Calculated properties

crystal	system	theory	remark	¹⁷O QCC (C_Q) [MHz]
a-InGaZnO4	O atom (bonded to 1 In and 2 Ga; to 1 In, 2 Ga and 1 Zn without the defect; 2.75 Å from the defect) at an O vacancy holding one H (charge +1; as H on metal; the missing O was bonded to 1 In, 1 Ga and 1 Zn; nearest metals Zn at 1.9 Å, Ga at 2.0 Å, In at 2.2 Å, Ga at 2.6 Å and Ga at 2.9 Å)	HSE06 on r²SCAN geometries	such values missed their lab check; a learned potential made the glass	4.94